First-principles data

Sn$_{2}$Ir$_{2}$Ba in P4/nmm / DFT (PBEsol) / bulk modulus 109 GPa